crystal & symmetry & system & theory & remark & result \\
\hline
monoclinic HfO$_2$ & P2$_1$/c, No. 14 & hafnium-site magnesium paired with hafnium-site tin (Mg$_{\mathrm{Hf}}$–Sn$_{\mathrm{Hf}}$), charge -1, spin 1/2, about C1 symmetry, nucleus: O with 1 Sn at 2.04 Å and 2 Hf at 2.07 to 2.18 Å, 2.72 Å from the atom with the most spin & r2SCAN on HSE06 geometries & this charge is never the stable one; in a test radical the isotropic part was over 25% off the all-electron value & ¹⁷O A$_{iso}$ -10.4 MHz; ¹⁷O dipolar hyperfine coupling T (A∥ = a$_{iso}$ + 2T) -9.65 MHz \\
monoclinic ZrO$_2$ & - & oxygen-site carbon paired with zirconium-site tantalum (C$_{\mathrm{O}}$–Ta$_{\mathrm{Zr}}$), charge 0, spin 1/2, on the O site with 4 Zr at a mean 2.21 Å, about C1 symmetry, nucleus: O with 3 Zr at 2.15 to 2.30 Å and 1 Ta at 2.28 Å, 2.63 Å from the atom with the most spin & DD-PBE0 on HSE06 geometries & this charge is never the stable one & ¹⁷O A$_{iso}$ -15.2 MHz; ¹⁷O dipolar hyperfine coupling T (A∥ = a$_{iso}$ + 2T) -4.74 MHz; nuclear quadrupole coupling constant of ¹⁷O -1.60 MHz; N↑ − N↓ in the atom's Voronoi cell 0.030 electrons \\
MgO & Fm-3m, No. 225 & magnesium-site chromium (Cr$_{\mathrm{Mg}}$), charge +2, spin 1, about C2h symmetry, nucleus: O with 1 Cr at 1.92 Å and 5 Mg at 2.14 to 2.35 Å, 1.92 Å from the atom with the most spin, mean of 4 alike & r2SCAN on HSE06 geometries & in a test radical the isotropic part was over 25% off the all-electron value & ¹⁷O A$_{iso}$ 0.00 MHz; ¹⁷O dipolar hyperfine coupling T (A∥ = a$_{iso}$ + 2T) -3.95 MHz \\
θ-Al2O3 & C2/m & N on O's site next to a vacancy of Al, charge -2, spin 1, on the Al site with 4 O at a mean 1.77 Å and the O site with 3 Al at a mean 1.83 Å, about Cs symmetry, nucleus: O with 4 Al at 1.80 to 2.03 Å, 2.68 Å from the atom with the most spin, mean of 2 alike & r2SCAN on HSE06 geometries & in a test radical the isotropic part was over 25% off the all-electron value & ¹⁷O A$_{iso}$ -4.64 MHz; ¹⁷O dipolar hyperfine coupling T (A∥ = a$_{iso}$ + 2T) -2.46 MHz \\
β-Ga$_2$O$_3$ & C2/m, No. 12 & oxygen-site carbon paired with gallium-site magnesium (C$_{\mathrm{O}}$–Mg$_{\mathrm{Ga}}$), charge +2, spin 1/2, on the O site with 3 Ga at a mean 1.91 Å and the Ga site with 6 O at a mean 2.00 Å, about C1 symmetry, nucleus: O with 1 C at 1.40 Å and 2 Ga at 1.95 to 2.05 Å, 1.4 Å from the atom with the most spin & DD-PBE0 on HSE06 geometries & - & ¹⁷O A$_{iso}$ -24.6 MHz; ¹⁷O dipolar hyperfine coupling T (A∥ = a$_{iso}$ + 2T) -17.0 MHz; nuclear quadrupole coupling constant of ¹⁷O 8.35 MHz; N↑ − N↓ in the atom's Voronoi cell 0.094 electrons \\
HfZrO$_4$ & Pc, No. 7 & hafnium-site lanthanum paired with an interstitial hydrogen atom (La$_{\mathrm{Hf}}$–H$_{\mathrm{i}}$), polar orthorhombic phase, Hf and Zr in alternate (001) planes, charge -1, spin 1/2, about C1 symmetry, nucleus: O with 1 Hf at 2.10 Å, 2 Zr at 2.12 to 2.20 Å and 1 La at 2.50 Å, 2.2 Å from the atom with the most spin & DD-PBE0 on HSE06 geometries & this charge is never the stable one & ¹⁷O A$_{iso}$ -6.75 MHz; ¹⁷O dipolar hyperfine coupling T (A∥ = a$_{iso}$ + 2T) -5.40 MHz; nuclear quadrupole coupling constant of ¹⁷O 1.94 MHz; N↑ − N↓ in the atom's Voronoi cell 0.055 electrons \\
bixbyite In2O3 & Ia-3 & vanadium (V, which isn't a vacancy) on In's site, charge +1, spin 1/2, on the In site with 6 O at a mean 2.19 Å, about C2 symmetry, nucleus: O with 1 V at 1.88 Å and 3 In at 2.26 to 2.38 Å, 1.88 Å from the atom with the most spin, mean of 2 alike & DD-PBE0 on HSE06 geometries & - & ¹⁷O A$_{iso}$ 4.95 MHz; ¹⁷O dipolar hyperfine coupling T (A∥ = a$_{iso}$ + 2T) -2.38 MHz; nuclear quadrupole coupling constant of ¹⁷O -2.38 MHz; N↑ − N↓ in the atom's Voronoi cell -0.025 electrons \\
alpha-quartz SiO$_2$ & P3$_2$21, No. 154 & interstitial iridium atom (Ir$_{\mathrm{i}}$), charge 0, spin 1/2, about C1 symmetry, nucleus: O with 2 Si at 1.61 Å, 3.35 Å from the atom with the most spin & r2SCAN on HSE06 geometries & in a test radical the isotropic part was over 25% off the all-electron value & ¹⁷O A$_{iso}$ -3.15 MHz; ¹⁷O dipolar hyperfine coupling T (A∥ = a$_{iso}$ + 2T) -0.52 MHz \\
hexagonal La$_2$O$_3$ & - & oxygen-site nitrogen paired with lanthanum-site silicon (N$_{\mathrm{O}}$–Si$_{\mathrm{La}}$), charge +3, spin 1/2, on the O site with 4 La at a mean 2.39 Å, about C1 symmetry, nucleus: O with 5 La at 2.41 to 2.99 Å, 3.13 Å from the atom with the most spin & r2SCAN on HSE06 geometries & in a test radical the isotropic part was over 25% off the all-electron value & ¹⁷O A$_{iso}$ -8.16 MHz; ¹⁷O dipolar hyperfine coupling T (A∥ = a$_{iso}$ + 2T) -5.26 MHz \\
alpha-quartz GeO2 & P3121 & Y on Ge's site, charge +2, spin 3/2, about C1 symmetry, nucleus: O with 1 Ge at 1.71 Å and 1 Y at 1.98 Å, 2.96 Å from the atom with the most spin & DD-PBE0 on HSE06 geometries & a lower, rearranged state exists; a state with opposed spins is lower; the ground state is unsure & ¹⁷O A$_{iso}$ -2.21 MHz; ¹⁷O dipolar hyperfine coupling T (A∥ = a$_{iso}$ + 2T) -1.75 MHz; nuclear quadrupole coupling constant of ¹⁷O -5.06 MHz; N↑ − N↓ in the atom's Voronoi cell 0.031 electrons \\
cubic Y$_2$O$_3$ & - & oxygen-site fluorine paired with oxygen-site fluorine (F$_{\mathrm{O}}$–F$_{\mathrm{O}}$), charge -1, spin 1/2, about C1 symmetry, nucleus: O with 4 Y at 2.22 to 2.28 Å, 3.97 Å from the atom with the most spin & HSE06 hybrid DFT & - & ¹⁷O A$_{iso}$ -14.3 MHz; ¹⁷O dipolar hyperfine coupling T (A∥ = a$_{iso}$ + 2T) -3.46 MHz; N↑ − N↓ in the atom's Voronoi cell 0.065 electrons; integrated s spin density inside the atomic PAW sphere 0.002 electrons; site-projected net spin of p character (PAW sphere) 0.013 electrons \\